DFT results

| crystal | symmetry | functional | result |
|---|---|---|---|
| K3Ca2VF9 | P-3m1 | r2SCAN+U | heat of formation -3.49 eV atom⁻¹ |
| Al3Au2NiSc2Zr | Amm2 | r2SCAN | ⟨V_Bader⟩(Sc) 11.1 Å³; ⟨V_Bader⟩(Zr) 14.8 Å³; ⟨V_Bader⟩(Ni) 26.6 Å³; ⟨V_Bader⟩(Au) 31.1 Å³; ⟨V_Bader⟩(Al) 10.8 Å³ |